Crystal; Symmetry; Theory; Result
Ba3PrRhO6; R-3c, rhombohedral; DFT (r2SCAN); "electron mass m* in the basal (ab) plane 3.4 m0; electron effective mass along the c axis 1.1 m0"
Sc2Hf2N3; C2/m, monoclinic; DFT (r2SCAN); "Drude plasma energy ħΩ_p 3.22 eV; RMS Fermi velocity 4.35 ×10⁵ m/s; λ × ρ_0 21.5 ×10⁻¹⁶ Ω m²; minimum plasma energy ħω_p 2.57 eV; highest plasma frequency ω_p in any direction 3.59 eV; resistivity × MFP along the best axis 17.6 ×10⁻¹⁶ Ω m²"
Mn2VO4; Cm, monoclinic; r2SCAN+U; "VBM offset between the two spin channels 0.36 eV; fully spin-polarised energy range at the bottom of the conduction band 1.81 eV"
Cu6AuGa2; Immm, orthorhombic; DFT (r2SCAN); ρ × λ (worst axis) 12.5 ×10⁻¹⁶ Ω m²
RbLi2PSe4; I-42m, tetragonal; r2SCAN+rVV10 shifted to the HSE06 gap; "ordinary refractive index at 589 nm 2.30; refractive index at 589 nm for light polarized along c 2.25"
antiperovskite Ho3AlC; -; DFT (r2SCAN); "small-sphere absorption in water over the 400–700 nm range 11 μm²/μm³; small-sphere absorption in water over the 700–1350 nm range 4.9 μm²/μm³"
Ca2Rh4PdAs3; P-4m2, tetragonal; DFT (r2SCAN); ρ × λ (worst axis) 28.6 ×10⁻¹⁶ Ω m²
HfTiIr2Sb2; Pm; DFT (r2SCAN); "minimum iridium–antimony bond distance d_min 2.64 Å; minimum titanium–iridium bond distance d_min 2.64 Å; minimum hafnium–iridium bond distance d_min 2.71 Å"
YbNi2Sn; Fm-3m; DFT (r2SCAN); "per-atom electron population of the occupied Sn(5s) states 1.2; occupied Sn 5s band center relative to the Fermi level -8.22 eV; per-atom electron population of the occupied Sn(5p) states 2.9; occupied Sn 5p band center relative to the Fermi level -3.38 eV"
La12Fe6Sb; Im-3, cubic; DFT (r2SCAN); total magnetic moment per atom 0.00 μB per atom
BaAg2SiSe2S2; C2; hybrid DFT (HSE06); calculated band gap 1.54 eV
YSc2Hf3N6; C2/m, monoclinic; DFT (r2SCAN); "stiffness matrix element C11 469 GPa; stiffness matrix element C12 115 GPa; stiffness matrix element C13 123 GPa; stiffness matrix element C22 469 GPa; stiffness matrix element C23 124 GPa; stiffness matrix element C33 449 GPa"
PaNbO5; P2221, orthorhombic; hybrid DFT (HSE06); calculated band gap 4.00 eV
Rb3Pb2NiF9; P-3m1, trigonal; r2SCAN+U; ΔE_f -2.66 eV per atom
TlYGeS4; P21/m, monoclinic; r2SCAN+rVV10; "mean Bader charge on thallium atoms 0.71 e; mean Bader charge on yttrium atoms 2.05 e; mean Bader charge on germanium atoms 1.39 e; mean Bader charge on sulfur atoms -1.04 e"
C12H12Na2O14Rb2; P-1, triclinic; r2SCAN+rVV10; ΔE_f -1.01 eV per atom